Hg3S2Te (11-20) surface [P3m1], 8.8 Å film by r²SCAN → CBM depth below vacuum 4.51 eV
BSb, 2D slab by GGA-PBE → CBM depth below vacuum 4.05 eV
WMoSTe3 [Pmc21], sheet, 1 layer by MS2 (remark: doubtful) → CBM depth below vacuum 3.65 eV
LiH (110) surface [Fm-3m], 5.7 Å film by r²SCAN → CBM depth below vacuum 0.82 eV